* BaFeSi₃ (space group I4mm): MACE-MPA-0 (machine-learned potential) C44 54.60 GPa, isotropic Poisson ratio (VRH) 0.297, aggregate compressional wave velocity V_P 5.940 km s⁻¹, aggregate shear-wave velocity V_S 3.192 km s⁻¹, Debye temperature from elastic constants 399.9 K
* In6PAs5 (space group R3): PET-OMAD-S+D3(BJ) (machine-learned potential) C44 21.70 GPa, isotropic Poisson ratio (VRH) 0.319, Vickers hardness (empirical model) 3.766 GPa, aggregate compressional wave velocity V_P 4.083 km s⁻¹, aggregate shear-wave velocity V_S 2.104 km s⁻¹, Debye temperature from elastic constants 234.2 K
* Ga₈N₃P₃Sb₂ (space group P1), substitutional C impurity at the N site (site 3 of 3), 1 of 6 replaced: HSE06 electronic density of states near the Fermi level (within about 0.4 eV) 0.052 states/eV per atom
* TiAu₂ (space group I4/mmm), substitutional Fe impurity at the Au site, 1 of 18 replaced: r²SCAN (remark: doubtful) unit cell dimension a 3.417 angstrom, unit-cell parameter c 8.577 angstrom, average bond length at the dopant site (10 nearest neighbors) 2.750 angstrom, ΔV_atom/V_atom -1.076 %
* La2Pd (space group R-3m): WC electronic density of states near the Fermi level (within about 0.4 eV) 1.196 states/eV per atom
* Lu₅Si₃O (space group Fmmm): r²SCAN electronic density of states near the Fermi level (within about 0.4 eV) 0.559 states/eV per atom
* Y2ScAu2 (space group P4/mbm): PBEsol electronic density of states near the Fermi level (within about 0.4 eV) 1.186 states/eV per atom
* CaCuSn (space group P4/nmm), (100) surface, thickness t = 6.7 Å: r2SCAN+D3(BJ)-ATM (remark: doubtful) electronic density of states near the Fermi level (within about 0.2 eV) 0.597 states/eV per atom